Computed values

Q: What does RPBE on r2SCAN geometries give for a K-on-Ta substitution in TaC (tantalum carbide) (Fm3̄m) (remark: not checked against measurements)?
A: The defect formation energy of dissolved K, chemical potentials fixed by bulk K and bulk Ta is 6.85 eV.

Q: What does PBEsol on r2SCAN geometries give for an Y-on-Ti substitution in TiSi₂ (titanium disilicide) (Fddd) (remark: not checked against measurements)?
A: The defect formation energy of dissolved Y, chemical potentials fixed by bulk Y and bulk Ti is 2.17 eV.

Q: What does r2SCAN meta-GGA give for a Sn-on-Ru substitution in RuSi (ruthenium monosilicide) (Pm3̄m) (remark: not checked against measurements; may not be converged with the cell's size)?
A: The defect formation energy of dissolved Sn, chemical potentials fixed by bulk Sn and bulk Ru is 6.35 eV.

Task: estimate the r2SCAN meta-GGA result for a Ca-on-Al substitution in titanium aluminum nitride Ti₂AlN (P6₃/mmc) (remark: not checked against measurements).
Answer: defect formation energy of dissolved Ca, chemical potentials fixed by bulk Ca and bulk Al 3.02 eV

Task: estimate the optB86b-vdW on r2SCAN geometries result for a Nb-on-Ni substitution in NiSi (nickel monosilicide) (Pnma) (remark: not checked against measurements).
Answer: defect formation energy of dissolved Nb, chemical potentials fixed by bulk Nb and bulk Ni 1.82 eV

Task: estimate the r2SCAN meta-GGA result for I trapped at a vacancy of Si in RhSi (Pnma) (I next to 6 Rh and 4 Si, including the vacancy's formation, I taken from I2 gas, removed Si referred to the pure element) (remark: not checked against measurements).
Answer: solution energy without ZPE correction 3.71 eV and solution energy E_sol including zero-point energy 3.74 eV

Q: What does optB86b-vdW on r2SCAN geometries give for a Rh-on-W substitution in WN (tungsten mononitride) (Pm3̄m) (rich limits set by the pure elements or spontaneous vacancies, ignoring other compounds) (remark: not checked against measurements)?
A: The solution energy of Rh under W-rich conditions, relative to bulk Rh is 2.13 eV and the solution energy of Rh under N-rich conditions, relative to bulk Rh is 1.04 eV.

Task: estimate the RPBE on r2SCAN geometries result for a Sb-on-Si substitution in TiSi (titanium monosilicide) (Pnma) (rich limits set by the pure elements or spontaneous vacancies, ignoring other compounds) (remark: not checked against measurements).
Answer: solution energy of Sb under Ti-rich conditions, relative to bulk Sb 0.47 eV and solution energy of Sb under Si-rich conditions, relative to bulk Sb 1.95 eV

Q: What does PBEsol on rescaled r2SCAN geometries give for the bound F–vacancy pair, with the vacancy on the C site, in ZrC (zirconium carbide) (Fm3̄m) (F next to 6 Zr, including the vacancy's formation, F taken from HF with release of H2, removed C referred to the pure element) (remark: not checked against measurements)?
A: The solution energy without ZPE correction is -0.78 eV and the dissolution energy with r2SCAN zero-point correction is -0.85 eV.

Q: What does RPBE on r2SCAN geometries give for an Ag-on-Al substitution in PtAl₂ (platinum dialuminide) (Fm3̄m) (rich limits set by the pure elements or spontaneous vacancies, ignoring other compounds) (remark: not checked against measurements)?
A: The solution energy of Ag under Pt-rich conditions, relative to bulk Ag is 0.20 eV and the solution energy of Ag under Al-rich conditions, relative to bulk Ag is 1.52 eV.

Q: What does r2SCAN meta-GGA give for Mo interstitial in hydrogenated amorphous silicon nitride (a-SiN:H, 20 at.% H) (charge 0, mean over cells' lowest sites) (remark: not checked against measurements; the glass is a bond-switching model; the glass settled further in some cells)?
A: The solution energy relative to bulk Mo is 2.45 eV and the solution energy (atomic Mo reference) is -3.16 eV.

Task: estimate the PBEsol on r2SCAN geometries result for an Ir-on-Si substitution in Ni₂Si (dinickel silicide) (Pnma) (rich limits set by the pure elements or spontaneous vacancies, ignoring other compounds) (remark: not checked against measurements).
Answer: solution energy of Ir under Ni-rich conditions, relative to bulk Ir 1.00 eV and solution energy of Ir under Si-rich conditions, relative to bulk Ir 2.88 eV

Task: estimate the HSE06 on r2SCAN geometries result for an extra Rh atom in amorphous LaAlO3 (charge +3, Fermi level at mid-gap, mean over cells' lowest sites) (remark: not checked against measurements; a learned potential made the glass).
Answer: solution energy (atomic Rh reference) -1.58 eV

Q: What does r2SCAN+rVV10 on r2SCAN geometries give for an additional iridium atom in the amorphous Y₂O₃ matrix (charge -1, Fermi level at mid-gap, mean over cells' lowest sites) (remark: not checked against measurements; a learned potential made the glass)?
A: The solution energy relative to bulk Ir is 3.01 eV and the solution energy (atomic Ir reference) is -4.57 eV.

Task: estimate the PBEsol on r2SCAN geometries result for a Zr-on-Mo substitution in Mo₂C (dimolybdenum carbide) (Pbcn) (remark: not checked against measurements).
Answer: defect formation energy of dissolved Zr, chemical potentials fixed by bulk Zr and bulk Mo -0.78 eV

Task: estimate the r2SCAN meta-GGA result for K on Al's site in CuAl2 (I4/mcm) (remark: not checked against measurements).
Answer: defect formation energy of dissolved K, chemical potentials fixed by bulk K and bulk Al 2.69 eV

Task: estimate the optB86b-vdW on r2SCAN geometries result for a Be-on-C substitution in MoC (molybdenum monocarbide) (P6̄m2) (remark: not checked against measurements).
Answer: Be impurity formation energy, referenced to bulk Be and diamond 3.06 eV

Q: What does optB86b-vdW on r2SCAN geometries give for a Li-on-Ru substitution in RuTi intermetallic (Pm3̄m) (rich limits set by the pure elements or spontaneous vacancies, ignoring other compounds) (remark: not checked against measurements)?
A: The solution energy of Li under Ru-rich conditions, relative to bulk Li is 1.88 eV and the solution energy of Li under Ti-rich conditions, relative to bulk Li is 0.35 eV.

Task: estimate the optB86b-vdW on r2SCAN geometries result for an Y-on-W substitution in WC (tungsten carbide) (P6̄m2) (remark: not checked against measurements; may not be converged with the cell's size).
Answer: defect formation energy of dissolved Y, chemical potentials fixed by bulk Y and bulk W 3.74 eV

Q: What does optB86b-vdW on r2SCAN geometries give for a Mg-on-Ti substitution in TiB₂ (titanium diboride) (P6/mmm) (remark: not checked against measurements; may not be converged with the cell's size)?
A: The defect formation energy of dissolved Mg, chemical potentials fixed by bulk Mg and bulk Ti is 3.14 eV.

Task: estimate the PBEsol on r2SCAN geometries result for a Zn-on-Ni substitution in Ni₂Al₃ intermetallic (P3̄m1) (remark: not checked against measurements).
Answer: defect formation energy of dissolved Zn, chemical potentials fixed by bulk Zn and bulk Ni 1.39 eV

Q: What does PBE0-D3(BJ) on r2SCAN+rVV10 geometries give for one H2O molecule in vitreous La₂Si₂O₇ (at one cell's lowest site, centred 1.77 Å from the nearest atom of the undisturbed glass, closest contact H to O 1.46 Å) (remark: not checked against measurements; a learned potential made the glass; bonds of the glass change; for the intact gas, which may also react with the glass; the energy may include a settling of the glass; a lower site may be missing)?
A: The insertion energy (from the gas phase, negative when bound) is -0.99 eV.

Task: estimate the optB86b-vdW on r2SCAN geometries result for Ir on Ti's site in TiN (Fm-3m) (remark: not checked against measurements).
Answer: defect formation energy of dissolved Ir, chemical potentials fixed by bulk Ir and bulk Ti 6.60 eV

Task: estimate the r2SCAN+rVV10 on r2SCAN geometries result for an additional gallium atom in an amorphous Si-rich SiN:H matrix with 13 atomic percent hydrogen (charge +1, Fermi level at mid-gap, mean over cells' lowest sites) (remark: not checked against measurements; the glass is a bond-switching model).
Answer: solution energy relative to bulk Ga 1.23 eV and solution energy (atomic Ga reference) -1.80 eV